Calculated properties

- Hf₃ZrN₄ (space group Pmmm): PBEsol near-Fermi-level density of states (DOS, window half-width ≈ 0.4 eV) 0.289 states/eV per atom
- TaWSe₂Te₂ (space group P3m1), Br on the Se site (next to 3 Ta), biaxial ε_∥ = +2% on (0001), doping level 1/8: rev-vdW-DF2 near-Fermi-level density of states (DOS, window half-width ≈ 0.4 eV) 0.278 states/eV per atom
- La2MgIn9 (space group P-3m1), neutral La interstitial, 36-atom cell: PBE near-Fermi-level density of states (DOS, window half-width ≈ 0.4 eV) 0.538 states/eV per atom
- Ta3NbS8 (space group Pmm2), neutral Ta vacancy (site 1 of 3), 24-atom cell: optB88-vdW near-Fermi-level density of states (DOS, window half-width ≈ 0.4 eV) 0.592 states/eV per atom
- C16 Zr₂Fe, neutral native Fe interstitial, 24 atoms/cell: r2SCAN+rVV10 near-Fermi-level density of states (DOS, window half-width ≈ 0.4 eV) 0.899 states/eV per atom
- HfZrN₂ (space group P6̄m2), C on the N site, 12.5% C-doped: r2SCAN near-Fermi-level density of states (DOS, window half-width ≈ 0.4 eV) 0.228 states/eV per atom
- PtZn (space group C2/m): PBE near-Fermi-level density of states (DOS, window half-width ≈ 0.4 eV) 0.229 states/eV per atom, intraband plasma frequency ω_p (isotropic average) 7.294 eV, bulk resistivity × MFP, directional mean 10.80 10⁻¹⁶ Ω m²
- TiMoC (space group P3m1), neutral Mo-on-Ti antisite, 27-atom cell: PBEsol near-Fermi-level density of states (DOS, window half-width ≈ 0.4 eV) 0.549 states/eV per atom
- AlBSb₂ (space group R3m), Pb on the Al site, 1 of 7 replaced: PBE near-Fermi-level density of states (DOS, window half-width ≈ 0.4 eV) 0.187 states/eV per atom
- PtTe2 (space group P-3m1), Bi substituting for Te, 1 in 18: PBE+D3(BJ) (remark: doubtful: the average over energy may be far from the value at the Fermi level itself, and can even change the other way) near-Fermi-level density of states (DOS, window half-width ≈ 0.4 eV) 0.353 states/eV per atom
- Ga2AlN2As (space group P3m1), Si substituting for N (next to 4 Ga), 1 in 8: PBE near-Fermi-level density of states (DOS, window half-width ≈ 0.4 eV) 0.112 states/eV per atom
- NbMoS₂Se₂ (space group P6̄m2): GFN1-xTB (tight binding) (remark: doubtful: it relaxed to a cell whose proportions differ from the given one's by over 8%) near-Fermi-level density of states (DOS, window half-width ≈ 0.4 eV) 0.598 states/eV per atom
- BaTiGe (space group P4/nmm), In substituting for Ge, under -1.6% of biaxial strain in the (001) plane, 12.5% In: RPBE near-Fermi-level density of states (DOS, window half-width ≈ 0.4 eV) 1.252 states/eV per atom
- InB₂PAs₂ (space group P3m1): LDA near-Fermi-level density of states (DOS, window half-width ≈ 0.4 eV) 0.110 states/eV per atom
- Ge9Sn (space group R3m), neutral Ge vacancy (site 6 of 9), 30-atom cell: PBEsol near-Fermi-level density of states (DOS, window half-width ≈ 0.4 eV) 0.230 states/eV per atom
- B2 LiHg: WC near-Fermi-level density of states (DOS, window half-width ≈ 0.4 eV) 0.317 states/eV per atom
- MgZnSe₂ (space group P4/mmm), Cl on the Se site (next to 4 Mg and 2 Zn), 1 of 16 replaced: r2SCAN+SOC near-Fermi-level density of states (DOS, window half-width ≈ 0.4 eV) 0.050 states/eV per atom
- hcp zinc (101̄1) surface, 8.3 Å thick layer: PBE near-Fermi-level density of states (DOS, window half-width ≈ 0.4 eV) 0.278 states/eV per atom
- Sn₂Ge₃CSi₄ (space group Cm): r2SCAN near-Fermi-level density of states (DOS, window half-width ≈ 0.4 eV) 0.087 states/eV per atom
- WMoCo6 (space group P-6m2), Ni substituting for Co (site 1 of 2), 16.7% Ni: SCAN (remark: doubtful) near-Fermi-level density of states (DOS, window half-width ≈ 0.4 eV) 0.651 states/eV per atom, spin polarisation in the vicinity of the Fermi level 22.27 %, cell spin magnetic moment 3.174 μ_B, maximum atom-resolved spin moment 1.177 μ_B
- L11 NiCu (space group R3̄m), Au on the Cu site, 25% Au-doped: LDA near-Fermi-level density of states (DOS, window half-width ≈ 0.4 eV) 1.250 states/eV per atom, maximum atom-resolved spin moment 0.128 μ_B
- hcp Co (space group P63/mmc), Pd substituting for Co, 1 in 36: PBEsol near-Fermi-level density of states (DOS, window half-width ≈ 0.4 eV) 0.951 states/eV per atom, spin polarisation in the vicinity of the Fermi level -51.83 %, cell spin magnetic moment 56.7 μ_B, maximum atom-resolved spin moment 1.695 μ_B
- TaNbN (space group P3m1), Bi on the Nb site, 1 of 9 replaced: r2SCAN+SOC near-Fermi-level density of states (DOS, window half-width ≈ 0.4 eV) 0.459 states/eV per atom
- Ti₄Mn₂BeOs (space group P4/mmm): RPBE (remark: doubtful) near-Fermi-level density of states (DOS, window half-width ≈ 0.4 eV) 0.828 states/eV per atom
- HfSn₃Te₄S₄, freestanding sheet: r2SCAN near-Fermi-level density of states (DOS, window half-width ≈ 0.4 eV) 0.174 states/eV per atom
- HfZrCO (space group R3m), N substituting for O, 1 in 7: r2SCAN near-Fermi-level density of states (DOS, window half-width ≈ 0.4 eV) 0.268 states/eV per atom
- MoAl₂ (space group P4/mmm): PBE near-Fermi-level density of states (DOS, window half-width ≈ 0.4 eV) 0.445 states/eV per atom
- Pt3S2Se4 (space group P-3m1), neutral Se vacancy (site 1 of 2), 36-atom cell: PBE+D3(BJ) (remark: doubtful: the average over energy may be far from the value at the Fermi level itself, and can even change the other way) near-Fermi-level density of states (DOS, window half-width ≈ 0.4 eV) 0.246 states/eV per atom
- 2H-TaS2 (space group P63/mmc), neutral Ta vacancy, 24-atom cell: PBE+D3(BJ) (remark: doubtful) near-Fermi-level density of states (DOS, window half-width ≈ 0.4 eV) 0.594 states/eV per atom
- AlVC₂ (space group P3m1), Zn on the Al site (4-fold site), +2% biaxial strain in the (0001) plane (indexed on the ordered cell), 12.5% Zn doping: PBEsol near-Fermi-level density of states (DOS, window half-width ≈ 0.4 eV) 0.355 states/eV per atom
- HfTiN₂ (space group C2), neutral Hf-site vacancy (site 3 of 3), 36 atoms/cell: r2SCAN near-Fermi-level density of states (DOS, window half-width ≈ 0.4 eV) 0.334 states/eV per atom
- Sc2PCl3 (space group P4/mmm): PBEsol (remark: doubtful) near-Fermi-level density of states (DOS, window half-width ≈ 0.4 eV) 0.285 states/eV per atom